Formula & Case & Method & Remark & Stable charge state q for EF anywhere in the InAs band gap [e] \\
\hline
In dangling bond with two As and one O back bonds near the interface between Al₂O₃ and In-terminated InAs(001) & 0.5 Å into the InAs from interface 2, the lower cation-terminated (001) face of InAs against Al2O3 & HISS & one site in one model; shallow levels aren't counted; a nearby site is lower; a lower state of another sort isn't counted & 1 \\